First-principles data

LAK on r2SCAN geometries run on amorphous phase of In-Ga-Zn-O with 1:4:1 cation stoichiometry, In atom (neighbours O at 2.05, 2.11, 2.12, 2.15 and 2.28 Å; nearest metal Ga at 3.01 Å; 2.59 Å from the defect) at an O vacancy (charge +1; the missing O was bonded to 3 In and 1 Ga; nearest metals Ga at 1.9 Å, In at 2.3 Å, In at 2.6 Å, In at 2.6 Å and Ga at 3.2 Å) (remark: not checked against measurements; a learned potential made the glass; the isotropic part lacks core polarization; this form is never the stable one in HSE06) finished: isotropic ¹¹⁵In HFCC = 90.0 MHz, principal ¹¹⁵In hyperfine coupling constant of least magnitude = 85.0 MHz, principal value of A(¹¹⁵In) with the second-largest magnitude = 88.0 MHz, ¹¹⁵In hyperfine coupling tensor principal component (largest in magnitude) = 98.0 MHz
PW6B95-D3(BJ)//ωB97X-D3(BJ) run on the gas-phase silylation CuCl + SiH4 → Cu(SiH3) + HCl (remark: not checked against measurements) finished: H(products) − H(reactants) at 298 K = 57.4 kJ/mol
PBEsol run on Al3Sc, (243) slab, L12 structure, unreconstructed, vicinal to (111), second lowest-energy edge termination in PBEsol at midway chemical potentials, whose least coordinated atom is Al with 6 neighbours, with 0.33 fewer Sc atoms per period than the crystal and its terraces would have (remark: not checked against measurements) finished: work function φ = 4.36 eV
ωB97M-V//ωB97X-D3(BJ) run on gas-phase electron-impact dissociative ionization C5F10O + e⁻ → F⁺ + CF3C(O)C(CF3)2 + 2e⁻, parent molecule: perfluoro(3-methyl-2-butanone) finished: thermodynamic energy threshold E_thr at 0 K = 21.87 eV
a collision-limit estimate on ωB97M-V//PBE0-D3(BJ) run on gas-phase reaction SeH(NMe2) → SeH + NMe2 (remark: not checked against measurements) finished: upper limit of log10 k∞ (k∞ in s⁻¹) at 200 °C = -3.4, upper limit of log10 k∞ (k∞ in s⁻¹) at 300 °C = 0.4, upper limit of log10 k∞ (k∞ in s⁻¹) at 400 °C = 3.0
DD-RSH-CAM run on Si-I, sodium on a lattice site (Na_Si) finished: most positive stable charge = 1 e
r2SCAN+rVV10 run on GaN(0001), with three Cl for every four top Ga atoms, etch step *GaCl2 + HF(g) → *GaCl2-F + H (on 1 N) (HF splitting its H-F bond), simulation cell with a 1.05 nm² cross-section parallel to the surface (remark: not checked against measurements; the polar slab has an unscreened field) finished: adsorption energy of the reactant in the initial state, negative when bound = -0.52 eV
transition-state theory on optB88-vdW//r2SCAN+rVV10 run on clean TiN (100) facet, MoOCl4 adsorbed on a full inhibitor layer of butanethiol (bound by BuSH → C4H9S* + ½ H2; 5.6 per nm²), less one molecule per cell,, cell footprint 1.78 nm² (remark: not checked against measurements; it binds more strongly between the inhibitors; rates may be too high at low temperature; the adsorbed precursor is ionized, so this holds only at about one per cell; the reference layer relaxed to a lower form; with estimated vibrations) finished: Arrhenius activation energy Ea,des for desorption of the intact molecule, T = 400 °C = 1.19 eV, base-10 logarithm of the rate constant for desorption of the intact molecule in s⁻¹ at 250 °C = 5.1, base-10 logarithm of the rate constant for desorption of the intact molecule in s⁻¹ at 400 °C = 7.7, base-10 logarithm of the rate constant for desorption of the intact molecule in s⁻¹ at 550 °C = 9.3
r2SCAN+rVV10 run on Ge(110), with one H on each top Ge atom, etch step (*Ge)(*GeH)GeF2 + F2(g) → (*Ge)GeF3 + *GeHF (F2 breaking the Ge-Ge chain bond; once the site has reacted with 1 HF), 1.36 nm² cell (remark: its k-points omit Γ, so the gap may be too wide) finished: highest occupied level of the slab relative to the vacuum level before reaction = -5.24 eV, lowest unoccupied level of the slab relative to the vacuum level before reaction = -3.19 eV
RPBE ΔSCF on r2SCAN+rVV10 geometries run on adsorbate-free W(110), surface W atom (bonded to 10 W, and to Cl and Hf of the adsorbate; 0.1 Å above the adsorbate-free surface's top heavy atom; one of 3 alike) beside intact adsorbed HfCl4, at a coverage of 0.88/nm² (remark: its lab check passed, but had no case like this) finished: W 4f7/2 binding energy (referenced to the Fermi level, calibrated to one measured line) = 31.32 eV, EB(W 4f7/2) − EB(substrate W 4f7/2) = -0.07 eV
r2SCAN+rVV10 run on amorphous SiO2 surface bearing 4.1 OH per square nanometer, etch step (*O)SiF3 + H2(g) → *OH + SiHF3(g) (H2 breaking the last Si-O back bond; once the site has reacted with 2 HF), four-coordinate Si site, Si-F = 1.56/1.57/1.57 Å and Si-O = 1.60 Å in the initial state, 1.60 Å bond dissociates, 1.45 nm² periodic cell (remark: one patch of a glass that a learned potential made; one site of one small amorphous model; the surface is metastable, as it has a lower form) finished: zero-point energy correction to the barrier relative to the adsorbed reactant = 0.08 eV, ZPE correction to ETS (referenced to the separated reactants) = 0.12 eV, change in zero-point energy upon adsorption, before reaction = 0.03 eV, ZPE correction to the reaction energy (separated reactants → separated products) = 0.20 eV
PBE0-D3(BJ) run on gaseous BMe2(tBu) finished: closest B-C separation between the central atom and its ligands = 1.569 Å, largest B-C separation between central B and a ligand C = 1.590 Å, IAO atomic charge at the B center = 0.38 e, q(B) of the central atom from Bader analysis = 1.98 e
rev-vdW-DF2 run on surface reaction CH3NCH* + O* ⟶ CH3NC* + OH* on the Mo(111) slab finished: C–H distance in the transition state, breaking bond = 1.36 Å, length of the forming H-O bond in the transition state = 1.29 Å, modulus of the imaginary harmonic frequency of the transition structure on a rigid slab = 1351 cm⁻¹, net adsorbate charge at the transition state from Bader analysis = -1.90 e, zero-point vibrational energy correction to the forward reaction barrier = -0.10 eV
harmonic transition-state theory on rev-vdW-DF2 run on Langmuir–Hinshelwood step SiN(CH3)2* + H* → HN(CH3)2* + Si* on Si-terminated NbSi2(10-12) (remark: this method missed its lab check on barriers; the saddle is only one stage's, and another may be higher; DFT didn't follow the whole path) finished: log₁₀(k1/s⁻¹), forward step, per site with θ = 1 for each adsorbed reactant, T = 200 °C = -2.0, log₁₀(k1/s⁻¹), forward step, per site with θ = 1 for each adsorbed reactant, T = 300 °C = 0.5, log₁₀(k1/s⁻¹), forward step, per site with θ = 1 for each adsorbed reactant, T = 400 °C = 2.3, base-10 logarithm of the per-site reverse rate constant in s⁻¹ at 300 °C and unit coverages = 6.7
r2SCAN run on Mn-substituted Pbca Hf0.5Zr0.5O2 (antipolar orthorhombic), Mn/(all cations) = 3.12%, compensating O vacancy site fraction = 1.56%, no applied stress, one SQS realization with cell contents Zr16Hf15MnO63 (remark: not checked against measurements) finished: total energy relative to the ferroelectric orthorhombic phase (Pca21) = -10.3 meV per formula unit
r2SCAN run on amorphous InGaZnO4 (cooled at 270 K/ps), Zn atom (bonded to 4 O; 2.81 Å from the defect) at an O vacancy holding one H (charge -1; as H on metal; the missing O was bonded to 2 In and 2 Zn; nearest metals Zn at 1.9 Å, In at 2.0 Å, In at 2.5 Å, Zn at 2.8 Å and In at 3.5 Å) (remark: such values missed their lab check; a learned potential made the glass; metals trap two of the electrons, and in HSE06 such forms are almost never as stable as charge +1; includes a lasting rearrangement of the glass) finished: C_Q (e²qQ/h) of ⁶⁷Zn = -9.7 MHz, quadrupolar asymmetry = 0.49
rev-vdW-DF2 with HSE06 band edges run on 3C-SiC in F-43m, interstitial Au, with the pure elements as reservoirs (remark: a lower state may be missing; not checked against measurements) finished: formation energy (EF = Eg/2) = 9.21 eV, preferred defect charge q with the electron chemical potential at mid-gap = 1 e
PBEsol run on zinc-blende BP, tungsten at the boron position (W_B), charge state +1, 2 unpaired electrons (remark: from a small supercell, whose images affect the defect strongly) finished: direction-independent on-site spring constant k of tungsten = 25.9 eV/Å²
DD-RSH-CAM run on wurtzite ZnO in P63mc, Ta on Zn's site (remark: this charge state isn't settled) finished: shortest Ta–O bond length, q = +3 = 1.85 Å, tantalum displacement from the lattice site in the +3 charge state = 0.04 Å
r2SCAN on r2SCAN+rVV10 geometries run on amorphous Al2O3 with a surface fluorine density of 7.2 nm⁻², surface O atom (bonded to O and 3 Al; 3.6 Å below the adsorbate-free surface's top heavy atom) beside reacted XeF2 (split into Xe (with no bond to the surface) and 2 × F (on Al)), at a coverage of 0.90/nm² (remark: one small patch, and a learned potential made the glass; the surface is metastable, as it has a lower form; other products may be lower) finished: atoms-in-molecules (AIM) charge on O in the ground state = -0.93 e
ωB97X-D3(BJ) run on gaseous TiHF⁻, doublet, anion of: fluorohydridotitanium (remark: a ground state's spin is unsure) finished: harmonic wavenumber of normal mode 1 of 3 in order of increasing frequency = 298 cm⁻¹, harmonic wavenumber of normal mode 2 of 3 in order of increasing frequency = 587 cm⁻¹, harmonic wavenumber of normal mode 3 of 3 in order of increasing frequency = 1376 cm⁻¹
ωB97M-V//ωB97X-D3(BJ) run on gaseous OsO⁻, quartet, anion of: osmium monoxide (remark: the doublet is spin-contaminated, so the true gap may differ much) finished: change in electronic energy from quartet to doublet = 0.47 eV
transition-state theory on rev-vdW-DF2//r2SCAN+rVV10 run on otherwise H-covered Si(110), reaction SiH2Cl2(g) → SiH2Cl* + Cl* (dissociative adsorption; SiH2Cl goes to the Ge atom and Cl to the Si atom) at two bonded surface atoms (bare Si and bare Ge), 1.25 nm² cell (remark: r2SCAN+rVV10 missed its lab check on barriers) finished: base-10 logarithm of the per-site rate (s⁻¹, per free site) of barrier crossing from the gas at 1 Torr and 400 °C = 1.2, base-10 logarithm of the per-site rate (s⁻¹, per free site) of barrier crossing from the gas at 1 Torr and 600 °C = 1.1, base-10 logarithm of the per-site rate (s⁻¹, per free site) of barrier crossing from the gas at 1 Torr and 800 °C = 1.2, base-10 logarithm of the per-site rate (s⁻¹, per free site) of barrier crossing from the gas at 1 Torr and 1000 °C = 1.2, log10 k (s⁻¹) for barrier crossing from the adsorbed state, 400 °C = 9.9, log10 k (s⁻¹) for barrier crossing from the adsorbed state, 600 °C = 10.3
HSE06 on r2SCAN geometries run on a-InGaO (In:Ga = 1:5), O atom (bonded to 1 In and 2 Ga; 2.97 Å from the defect) at an O vacancy holding two H (charge +2; as one H on metal and a hydroxyl; the missing O was bonded to 3 Ga; nearest metals Ga at 2.0 Å, Ga at 2.2 Å, Ga at 2.6 Å, Ga at 3.2 Å and Ga at 3.4 Å) (remark: such values missed their lab check; a learned potential made the glass; the sign means little, as η is near 1) finished: ¹⁷O quadrupole coupling C_Q (eQV_zz/h) = 4.49 MHz
ωB97M-V/SMD//B3LYP-D4 run on the intermediate in the aqueous cleavage of the Al-N bond of Al(OH)2(H2O)-NHAl(OH)2(H2O) (a cluster model of AlN) by F⁻, 3 further explicit waters, etchant at 1 mol/L, a path on which the metal first binds the new group; at this point: with the bond whole and a new group other than water on the metal finished: Wiberg index of the scissile Al–N bond to the leaving group = 0.46, central Al atomic charge (IAO) = 1.57 e, q_IAO(leaving N) = -1.06 e, Wiberg bond index (WBI) for the new Al-F bond = 0.56
r2SCAN-D4//ωB97X-D3(BJ) run on gaseous Y(NH2)3, name: triamidoyttrium (remark: not checked against measurements) finished: vertical ionization potential = 7.74 eV, adiabatic ionization energy = 7.63 eV, adiabatic EA = 0.30 eV, anion vertical electron detachment energy (VEDE) = 0.54 eV
PBE0-D3(BJ)/SMD//B3LYP-D4 run on aqueous oxidation of the Si-C bond of Si(OSiH3)3-CH3 (a cluster model of a low-k organosilicate) by H2O2 with F⁻, stepwise oxidation mechanism, with 3 additional explicit waters, etchant as a preformed complex at 1 M (remark: this method missed its lab check; the change with temperature is unreliable) finished: log₁₀(k_TST/s⁻¹) per bond (80 °C, [preassociated etchant] = 1 M) = -9.8
r2SCAN run on sinoite (Si2N2O), silicon-site vacancy (V_Si), spin magnetic moments of 1 and 0 μB in charge states -1 and -2, respectively, metastable in charge state -1 (remark: one charge is never the lowest (negative U); such energies were too low in their lab check) finished: photon energy of vertical emission on electron capture at charge -1, if radiative = 2.95 eV, vertical optical ionization energy, electron to the conduction band, initial charge state -2 = 4.61 eV, classical (Franck-Condon) emission energy for radiative hole capture at charge -2 = 1.02 eV, E_abs for hole photoemission to the valence band from q = -1 (vertical) = 2.68 eV
r2SCAN with HSE06 band edges run on rutile (TiO2), phosphorus at the oxygen position (P_O) (remark: a charge may not be stable; an unsure finite-size correction; the host's gap is unsure; this method missed its lab check) finished: (+7/+5) defect level above the top of the valence band = 2.69 eV, (+7/+5) defect level below the bottom of the conduction band = 0.69 eV
r2SCAN run on Pt2Al3 in P-3m1 (remark: not checked against measurements) finished: open-sheet share of the Fermi surface area = 83 %, relative Fermi surface area of closed hole-like pockets = 17 %
RPBE//rev-vdW-DF2 run on SiH4* + Cl* → SiH3* + HCl* on the Si-terminated C49-TiSi2(021) surface (lattice parameters a < c < b) (remark: not checked against measurements) finished: ΔE_rxn (species adsorbed separately) = 0.27 eV
PBE0-D3(BJ) run on gas-phase reaction WF(OH)5 → W(OH)5 + F finished: interatomic distance from tungsten to the fluorine atom of the leaving ligand in the reactant = 1.899 Å, Σ(Wiberg-Mayer bond orders) to the leaving ligand = 0.66, relaxed force constant (1/compliance constant) of the scissile bond = 327 N/m, q_Bader(LG), reactant (LG = leaving group) = -0.68 e, bond snapping energy (electronic, unrelaxed fragments) = 548 kJ/mol